Simulation summary

According to PBEsol ΔSCF on r2SCAN+rVV10 geometries, a P atom (bonded to 3 O and C) of intact adsorbed BuPO3H2 on (001)-oriented anatase TiO2 after surface hydroxylation (4.7 × 10¹⁴ terminal OH groups/cm²) (coverage 0.78 per nm²) (remark: its lab check passed, but had no case like this; the real surface's full reconstruction is left out) has a binding energy Eb of the phosphorus 2p3/2 level with respect to the vacuum level of the surface without adsorbates (calibrated to one measured line) of 138.83 eV.
According to PBEsol ΔSCF on r2SCAN+rVV10 geometries, a P atom (bonded to 3 Si and Co of the surface) of reacted PCl3 (split into P (on Co and Si), 2 × Cl (on Si) and Cl (on Co and Si)) on bare CoSi2(111), ending in a Si-Co-Si trilayer (coverage 0.91 per nm²) (remark: its lab check passed, but had no case like this; other products may be lower) has a binding energy of the P 2p3/2 photoemission line (zero at the Fermi level, calibrated using one measured line) of 129.40 eV.